DFT results

| Formula | System | Method | Remark | Result |
|---|---|---|---|---|
| reaction WH2Cp2(g) + 13 O2(g) → W(s) + 10 CO2(g) + 6 H2O(g) | - | optB88-vdW//rev-vdW-DF2 | this method missed its lab check, putting depositions too far uphill | E_elec(products) − E_elec(reactants) -55.44 eV; Gibbs free energy of reaction at 200 °C and 1 bar partial pressure of each gas -56.08 eV; Gibbs free energy of reaction at 300 °C and 1 bar partial pressure of each gas -56.32 eV; Gibbs free energy of reaction at 400 °C and 1 bar partial pressure of each gas -56.57 eV |
| reaction MoO2(acac)2(g) + 5/6 NH3(g) → Mo(s) + 7/4 Hacac(g) + 5/4 CO(g) + 5/12 N2(g) + 5/4 H2O(g) | Hacac: acetylacetone (enol), acac: acetylacetonate | optB88-vdW//rev-vdW-DF2 | this method missed its lab check, putting depositions too far uphill | E_elec(products) − E_elec(reactants) 3.45 eV; Gibbs free energy of reaction at 200 °C and 1 bar partial pressure of each gas 1.09 eV; Gibbs free energy of reaction at 300 °C and 1 bar partial pressure of each gas 0.64 eV; Gibbs free energy of reaction at 400 °C and 1 bar partial pressure of each gas 0.20 eV |
| reaction Mo(C6H6)2(g) + 4 SiHCl3(g) → MoSi2(s) + 2 C6H6(g) + 2 SiCl4(g) + 4 HCl(g) | - | RPBE//rev-vdW-DF2 | this method missed its lab check, putting depositions too far uphill | E_elec(products) − E_elec(reactants) -0.17 eV |
| reaction 2 Ni(iPr-dad)2(g) + 1/2 Si2Cl6(g) → Ni2Si(s) + 4 CH3CN(g) + 6 C2H4(g) + 4 C2H2(g) + 4 HCN(g) + 13/2 H2(g) + 3 HCl(g) | iPr-dad: 1,4-diisopropyl-1,4-diazabutadiene | optB88-vdW//rev-vdW-DF2 | this method missed its lab check, putting depositions too far uphill | E_elec(products) − E_elec(reactants) 27.25 eV; Gibbs free energy of reaction at 200 °C and 1 bar partial pressure of each gas 5.26 eV; Gibbs free energy of reaction at 300 °C and 1 bar partial pressure of each gas 1.36 eV; Gibbs free energy of reaction at 400 °C and 1 bar partial pressure of each gas -2.54 eV |
| reaction Co(CO)3(NO)(g) + 2 SiCl4(g) + 5 H2(g) → CoSi2(s) + 3 CO(g) + 1/2 N2(g) + 8 HCl(g) + H2O(g) | - | optB88-vdW//rev-vdW-DF2 | this method missed its lab check, putting depositions too far uphill | E_elec(products) − E_elec(reactants) 5.48 eV; Gibbs free energy of reaction at 200 °C and 1 bar partial pressure of each gas 2.19 eV; Gibbs free energy of reaction at 300 °C and 1 bar partial pressure of each gas 1.51 eV; Gibbs free energy of reaction at 400 °C and 1 bar partial pressure of each gas 0.83 eV |
| reaction Ir(cod)Cp(g) + 67/4 O2(g) → Ir(s) + 12 CO2(g) + CO(g) + 17/2 H2O(g) | cod: 1,5-cyclooctadiene | optB88-vdW//rev-vdW-DF2 | this method missed its lab check, putting depositions too far uphill | E_elec(products) − E_elec(reactants) -69.13 eV; Gibbs free energy of reaction at 200 °C and 1 bar partial pressure of each gas -71.34 eV; Gibbs free energy of reaction at 300 °C and 1 bar partial pressure of each gas -71.88 eV; Gibbs free energy of reaction at 400 °C and 1 bar partial pressure of each gas -72.42 eV |
| reaction Co(Me-amd)2(g) + 2 Al(CH3)3(g) → Co(s) + 2 Al(Me-amd)(CH3)2(g) + C2H6(g) | Me-amd: N,N'-dimethylacetamidinate | rev-vdW-DF2 | this method missed its lab check, putting depositions too far uphill | E_elec(products) − E_elec(reactants) -4.77 eV; Gibbs free energy of reaction at 200 °C and 1 bar partial pressure of each gas -4.23 eV; Gibbs free energy of reaction at 300 °C and 1 bar partial pressure of each gas -4.15 eV; Gibbs free energy of reaction at 400 °C and 1 bar partial pressure of each gas -4.06 eV |
| reaction Pt(CH3)2(cod)(g) + 10 N2H4(g) → Pt(s) + 10 HCN(g) + 9 H2(g) + 10 NH3(g) | cod: 1,5-cyclooctadiene | r2SCAN+rVV10//rev-vdW-DF2 | this method missed its lab check, putting depositions too far uphill | E_elec(products) − E_elec(reactants) 4.33 eV; Gibbs free energy of reaction at 200 °C and 1 bar partial pressure of each gas -11.14 eV; Gibbs free energy of reaction at 300 °C and 1 bar partial pressure of each gas -13.74 eV; Gibbs free energy of reaction at 400 °C and 1 bar partial pressure of each gas -16.36 eV |
| reaction 5 TiCpCl3(g) + 31/2 Si2H6(g) → Ti5Si3(s) + 5 cyclo[CH(SiH3)CHCHCHCH](g) + 15/2 SiCl2(g) + 8 H2(g) + 31/2 SiH4(g) | - | rev-vdW-DF2 | this method missed its lab check, putting depositions too far uphill | E_elec(products) − E_elec(reactants) 14.23 eV; Gibbs free energy of reaction at 200 °C and 1 bar partial pressure of each gas 4.41 eV; Gibbs free energy of reaction at 300 °C and 1 bar partial pressure of each gas 2.59 eV; Gibbs free energy of reaction at 400 °C and 1 bar partial pressure of each gas 0.81 eV |
| reaction Ru(Me-amd)2(CO)2(g) + AlH(CH3)2(g) → RuAl(s) + 3 C2H4(g) + 4 HCN(g) + 2 CO(g) + 9/2 H2(g) | Me-amd: N,N'-dimethylacetamidinate | r2SCAN+rVV10//rev-vdW-DF2 | this method missed its lab check, putting depositions too far uphill | E_elec(products) − E_elec(reactants) 10.05 eV; Gibbs free energy of reaction at 200 °C and 1 bar partial pressure of each gas 1.20 eV; Gibbs free energy of reaction at 300 °C and 1 bar partial pressure of each gas -0.36 eV; Gibbs free energy of reaction at 400 °C and 1 bar partial pressure of each gas -1.92 eV |
| reaction HfCpCl3(g) + 5/9 Si3H8(g) → HfSi(s) + 5/9 CpH(g) + 2/3 SiCl2(g) + 10/9 C2H4(g) + 5/3 HCl(g) | - | rev-vdW-DF2 | this method missed its lab check, putting depositions too far uphill | E_elec(products) − E_elec(reactants) 3.47 eV; Gibbs free energy of reaction at 200 °C and 1 bar partial pressure of each gas 2.01 eV; Gibbs free energy of reaction at 300 °C and 1 bar partial pressure of each gas 1.69 eV; Gibbs free energy of reaction at 400 °C and 1 bar partial pressure of each gas 1.39 eV |
| reaction TaI5(g) → TaI5(s) | - | rev-vdW-DF2 | this method missed its lab check, putting depositions too far uphill | E_elec(products) − E_elec(reactants) -1.25 eV; Gibbs free energy of reaction at 200 °C and 1 bar partial pressure of each gas -0.30 eV; Gibbs free energy of reaction at 300 °C and 1 bar partial pressure of each gas -0.11 eV; Gibbs free energy of reaction at 400 °C and 1 bar partial pressure of each gas 0.06 eV |
| the reaction 2 Ni(CH2CHCH2)Cp(g) + 7 Al(C2H5)3(g) → Ni2Al3(s) + 2 Al(CH2CHCH2)(C2H5)2(g) + 2 AlCp(g) + 17 C2H4(g) + 17/2 H2(g) | - | rev-vdW-DF2 | this method missed its lab check, putting depositions too far uphill | E_elec(products) − E_elec(reactants) 12.19 eV; Gibbs free energy of reaction at 200 °C and 1 bar partial pressure of each gas -2.65 eV; Gibbs free energy of reaction at 300 °C and 1 bar partial pressure of each gas -5.25 eV; Gibbs free energy of reaction at 400 °C and 1 bar partial pressure of each gas -7.82 eV |
| reaction Cu(hfac)(vtms)(g) + 1/2 CH3CH2OH(g) → Cu(s) + Hhfac(g) + vtms(g) + 1/2 CH3CHO(g) | Hhfac: hexafluoroacetylacetone (enol), hfac: hexafluoroacetylacetonate, vtms: vinyltrimethylsilane, SiC5H12 | r2SCAN+rVV10//rev-vdW-DF2 | this method missed its lab check, putting depositions too far uphill | E_elec(products) − E_elec(reactants) 0.52 eV; Gibbs free energy of reaction at 200 °C and 1 bar partial pressure of each gas -0.45 eV; Gibbs free energy of reaction at 300 °C and 1 bar partial pressure of each gas -0.63 eV; Gibbs free energy of reaction at 400 °C and 1 bar partial pressure of each gas -0.81 eV |
| reaction 1/2 [RhCl(PF3)2]2(g) + 1/4 CH3OH(g) → Rh(s) + 2 PF3(g) + 1/4 CO(g) + HCl(g) | - | r2SCAN+rVV10//rev-vdW-DF2 | this method missed its lab check, putting depositions too far uphill | E_elec(products) − E_elec(reactants) 2.07 eV; Gibbs free energy of reaction at 200 °C and 1 bar partial pressure of each gas -0.03 eV; Gibbs free energy of reaction at 300 °C and 1 bar partial pressure of each gas -0.41 eV; Gibbs free energy of reaction at 400 °C and 1 bar partial pressure of each gas -0.79 eV |
| conversion of gaseous Ni(CH2CHCH2)2 + 3 Al(CH3)3 + 5/2 H2 into solid NiAl and gaseous 2 Al(CH2CHCH2)(CH3)2 + 5 CH4 | - | RPBE//rev-vdW-DF2 | this method missed its lab check, putting depositions too far uphill | E_elec(products) − E_elec(reactants) -5.28 eV; Gibbs free energy of reaction at 200 °C and 1 bar partial pressure of each gas -4.65 eV; Gibbs free energy of reaction at 300 °C and 1 bar partial pressure of each gas -4.62 eV; Gibbs free energy of reaction at 400 °C and 1 bar partial pressure of each gas -4.57 eV |
| the reaction 5 MoO2Cl2(g) + 11/2 SiH3CH3(g) → Mo5Si3(s) + 5/2 SiCl4(g) + 11/2 CO(g) + 33/2 H2(g) + 9/4 O2(g) | - | RPBE//rev-vdW-DF2 | this method missed its lab check, putting depositions too far uphill | E_elec(products) − E_elec(reactants) 17.56 eV; Gibbs free energy of reaction at 200 °C and 1 bar partial pressure of each gas 6.86 eV; Gibbs free energy of reaction at 300 °C and 1 bar partial pressure of each gas 5.05 eV; Gibbs free energy of reaction at 400 °C and 1 bar partial pressure of each gas 3.21 eV |
| reaction of TiF4(g) with 4/3 NH3(g) to give TiN(s), 1/6 N2(g) and 4 HF(g) | - | r2SCAN+rVV10//rev-vdW-DF2 | this method missed its lab check, putting depositions too far uphill | E_elec(products) − E_elec(reactants) 3.20 eV; Gibbs free energy of reaction at 200 °C and 1 bar partial pressure of each gas 2.05 eV; Gibbs free energy of reaction at 300 °C and 1 bar partial pressure of each gas 1.84 eV; Gibbs free energy of reaction at 400 °C and 1 bar partial pressure of each gas 1.62 eV |
| reaction 1/2 [ScI3]2(g) + 4 SiCl4(g) + 7/2 H2(g) → ScSi(s) + 3 SiCl3I(g) + 7 HCl(g) | - | r2SCAN+rVV10//rev-vdW-DF2 | this method missed its lab check, putting depositions too far uphill | E_elec(products) − E_elec(reactants) 7.20 eV; Gibbs free energy of reaction at 200 °C and 1 bar partial pressure of each gas 5.52 eV; Gibbs free energy of reaction at 300 °C and 1 bar partial pressure of each gas 5.17 eV; Gibbs free energy of reaction at 400 °C and 1 bar partial pressure of each gas 4.83 eV |
| reaction 86/5 CuAl(s) + [Cu(Me-amd)]2(g) → 32/15 Cu9Al4(s) + 7/6 Al4C3(s) + 4 AlN(s) + 9/2 CH4(g) | Me-amd: N,N'-dimethylacetamidinate | optB88-vdW//rev-vdW-DF2 | this method missed its lab check, putting depositions too far uphill | E_elec(products) − E_elec(reactants) -17.01 eV; Gibbs free energy of reaction at 200 °C and 1 bar partial pressure of each gas -19.07 eV; Gibbs free energy of reaction at 300 °C and 1 bar partial pressure of each gas -19.39 eV; Gibbs free energy of reaction at 400 °C and 1 bar partial pressure of each gas -19.72 eV |
| reaction Ni(s) + H2O2(g) → NiO(s) + H2O(g) | - | r2SCAN+rVV10//rev-vdW-DF2 | not checked against measurements | E_elec(products) − E_elec(reactants) -3.66 eV; Gibbs free energy of reaction at 200 °C and 1 bar partial pressure of each gas -3.59 eV; Gibbs free energy of reaction at 300 °C and 1 bar partial pressure of each gas -3.57 eV; Gibbs free energy of reaction at 400 °C and 1 bar partial pressure of each gas -3.55 eV |